Calculated properties

Compound & Space group & System & Theory & Remark & Result & measured \\
\hline
Ta$_3$WMo$_8$ & Immm, #71 & (001) slab, 9.5 Å thick & SCAN+rVV10 & - & calculated band gap 0.0 eV & - \\
W$_3$Al & Pm$\bar{3}$n, #223 & aluminum-site cadmium ($\mathrm{Cd_{Al}}$), 1 in every 8 substituted & GGA-PBEsol & - & density of states within about 0.4 eV of the Fermi level 0.375 states/eV per atom & - \\
Mg$_2$HfO$_4$ & C2/m, #12 & (100) slab, 5.3 Å thick & GGA-PBEsol & - & calculated smallest direct gap 4.252 eV & - \\
Ba$_3$Pb$_5$O$_8$ & I4mm, #107 & - & r2SCAN+D3(BJ) & - & electron effective mass 0.92 m_e & - \\
Nb2CrPt9 & P4/mmm & neutral Pt vacancy (site 3 of 4), 24-atom cell, from the pure elements & AM05 & doubtful: it includes the strain energy of another functional's geometry & formation energy 2.4 eV & - \\
Ba$_2$Cd$_2$Sb$_3$ & C2/m, #12 & - & HSE & - & calculated widest gap near the Fermi level 0.477 eV; calculated gap between filled and empty levels 0.477 eV & - \\
CuHgF$_5$ & C2/m, #12 & mercury-site aluminum ($\mathrm{Al_{Hg}}$), 1 in every 4 substituted & HSE & - & calculated gap between filled and empty levels 1.973 eV; net spin moment of the cell 1 μB; largest spin moment on one atom 1.299 μB & - \\
LaYSeS & R3m, #160 & (11$\bar{2}$0) slab, 16.1 Å thick & rVV10 & - & calculated band gap 0.0 eV & - \\
Y$_3$CoTe & P2$_1$/m, #11 & (010) slab, 7.8 Å thick & vdW-DF-cx & doubtful: it includes the strain energy of another functional's geometry & surface energy 1.3 J/m2 & - \\
Zr$_2$TiCu & P4/mmm, #123 & (110) slab, 10.8 Å thick & r²SCAN & doubtful & density of states within about 0.2 eV of the Fermi level 1.220 states/eV per atom & - \\
Ba3Ti2MoO9 & P-3m1 & - & GGA-PBEsol & - & density of states within about 0.4 eV of the Fermi level 0.270 states/eV per atom & - \\
orthorhombic yttrium orthoferrite & - & (100) slab, 8.3 Å thick & HSE & doubtful: the run may have ended in a false, metastable or unconverged electronic or spin state & ionization potential 4.8 eV & - \\
Ac$_4$Cu$_4$O$_4$Se$_3$S & I4mm, #107 & - & MACE-MPA-0 (machine-learned potential) & - & formation energy -2.1 eV/atom & - \\
BaHfN$_2$ & P4/nmm, #129 & hafnium-site titanium ($\mathrm{Ti_{Hf}}$), 1 in every 8 substituted & HSE & - & substitution energy 0.2 eV & - \\
Ca$_3$LaRh$_4$Sn$_8$ & Cm, #8 & - & r²SCAN & - & mean distance from Ca to its 13 nearest neighbours 3.371 Å; mean distance from La to its 13 nearest neighbours 3.388 Å & - \\
bismuth tungstate & P4$_2$/mnm, #136 & oxygen-site nitrogen ($\mathrm{N_{O}}$) (2-fold site), 1 in every 24 substituted & GGA-PBEsol & - & calculated widest gap near the Fermi level 1.563 eV; calculated gap between filled and empty levels 0.000 eV & - \\
akimotoite (MgSiO3) & R-3 & Y substituting for Mg, 1 in 8 & r2SCAN+D3(BJ)-ATM & - & substitution energy 3.6 eV & - \\
Ag2Te3 & Immm & - & r2SCAN+D3(BJ) & - & density of states within about 0.2 eV of the Fermi level 0.252 states/eV per atom & - \\
Hf$_8$C$_4$N & R$\bar{3}$m, #166 & hafnium-site zirconium ($\mathrm{Zr_{Hf}}$) (3-fold site), 1 in every 16 substituted & SCAN+rVV10 & doubtful: it includes the strain energy of another functional's geometry & substitution energy 0.0 eV & - \\
Pd$_5$Sn & C2/m, #12 & (110) slab, 10.8 Å thick & HSE12 & - & calculated band gap 0.0 eV & - \\
ZrWMo2S8 & P-6m2 & Re substituting for Mo, 1 in 6 & OFR2 & - & density of states within about 0.4 eV of the Fermi level 0.265 states/eV per atom & - \\
LaFe$_2$Si & - & (11-20) film, ca. 8 Å thick, in the ordered crystal's own setting & HSE12s & - & density of states within about 0.2 eV of the Fermi level 0.416 states/eV per atom; spin polarisation near the Fermi level -28.90 %; largest spin moment on one atom 3.006 μB & - \\
face-centered cubic silver & - & (311) slab, 15.9 Å thick & PET-OMat-S (machine-learned potential) & - & surface energy 0.8 J/m2 & Ag (Fm-3m): mean surface energy = 1.12 J/m² (polycrystal) \\
Co$_3$PtNi$_3$ & P6$_3$/m, #176 & (0001) slab, 8.2 Å thick & HSEsol & - & density of states within about 0.2 eV of the Fermi level 0.266 states/eV per atom; spin polarisation near the Fermi level -7.29 %; largest spin moment on one atom 2.313 μB & - \\